Within r2SCAN meta-GGA, CrTi<sub>2</sub>HfC<sub>2</sub>N<sub>2</sub> (space group Cm, no. 8) (58% unlike-species pairs, Cm ordering) is found to have a net magnetic moment μ of 0.30 μ_B/atom. Within DFT (PBEsol), In4B2Sb3As3 (space group P-4m2) is found to have a N(E) within ~0.4 eV of E<sub>F</sub> of 0.173 states/eV per atom, a shear modulus (VRH average) of 24.41 GPa, a VRH-averaged elastic modulus E of 64.64 GPa, an elastic tensor component C<sub>11</sub> of 90.05 GPa, an elastic tensor component C<sub>12</sub> of 44.94 GPa and an elastic tensor component C<sub>13</sub> of 48.11 GPa.